Simulation summary

Ti2CuH2 (100) (space group I4/mmm), 9.3 Å slab
functional: optB88-vdW
E_vac − EF: 4.06 eV